First-principles data

Formula, Case, Theory, Remark, Enthalpy at 298 K relative to the separated reactants [kJ/mol]
product complex of the gas-phase protolysis Mo(CH2CHCH2)Cp(CO)2 + HI → Mo(CH2CHCH2)I(CO)2 + CpH, total electron spin 0, r²SCAN-D4//ωB97X-D3(BJ), not checked against measurements, 19.2
the product complex of the gas-phase silylation Pt(acac)2 + Si2H6 → Pt(SiH3)(acac) + SiH3OC(CH3)(CHC(CH3)(O)), singlet; acac: acetylacetonate, PBE0-D3(BJ)//ωB97X-D3(BJ), not checked against measurements, -108.7